Calculated properties

Task: estimate the r2SCAN result for a Ga atom (bonded to 4 O; 2.15 Å from the defect) at an O vacancy (charge +2; the missing O was bonded to 2 Ga and 1 Zn; nearest metals Ga at 2.2 Å, Zn at 2.5 Å, Ga at 2.9 Å, Ga at 3.0 Å and Ga at 3.2 Å) in In-Ga-Zn oxide (amorphous, 1:4:1 metal atomic ratio) (remark: such values missed their lab check; a learned potential made the glass; includes a lasting rearrangement of the glass).
Answer: ⁷¹Ga NMR quadrupolar coupling parameter C_Q 18.6 MHz and EFG asymmetry parameter η 0.21